Simulation summary

bimolecular gas-phase abstraction step GeH3 + MoCl5 → GeH3Cl + MoCl4 by PW6B95-D3(BJ)//ωB97X-D3(BJ) (remark: the same calculation in ωB97M-V missed its lab check on transition metals' reaction enthalpies) => reaction enthalpy at 298 K -229.0 kJ/mol
hydroxylated anatase TiO2(001) surface (4.7 terminal OH/nm²), C atom (bonded to 2 H, N and C; one of 2 alike) of intact adsorbed trimethyl(pyrrolidino)silane, coverage = 0.78/nm2 by r2SCAN ΔSCF on r2SCAN+rVV10 geometries (remark: its lab check passed, but had no case like this; the real surface's full reconstruction is left out; at best metastable, as a reacted form is lower) => core-level C 1s binding energy (from the vacuum level of the adsorbate-free surface, calibrated to one measured line) 290.48 eV
amorphous InGaZnO4 with 6.9 OH per nm², band of the antisymmetric W-F stretch of F bonded to W (one mode per cell) at the reacting site before the step O-H* + O-WF5* → (O)2WF4* + HF (earlier: WF6 binds at O-H and loses F as HF), 1.2 nm² cell by r2SCAN+rVV10 (remark: one small patch, and a learned potential made the glass) => mean length of the stretching bonds 1.909 Å, Cartesian force constant between the bond's two atoms (along the bond) 17.3 eV/Å², share of the named motion in the band 70 %
non-crystalline In-Ga oxide of metal composition In:Ga = 1:5, Ga atom (neighbours O at 1.82, 1.84 and 1.88 Å; H at 1.59 Å; nearest metal Ga at 2.87 Å; 1.59 Å from the defect) at an O vacancy holding two H (charge +2; as one H on metal and a hydroxyl; the missing O was bonded to 3 Ga; nearest metals Ga at 1.8 Å, Ga at 2.1 Å, Ga at 2.1 Å, Ga at 3.1 Å and Ga at 3.6 Å) by r2SCAN ΔSCF (remark: not checked against measurements; a learned potential made the glass; without the cell's charged background, about 0.2 eV higher per unit of positive charge) => core-level Ga 2p binding-energy shift (relative to its element's mean in the defect-free film) -0.03 eV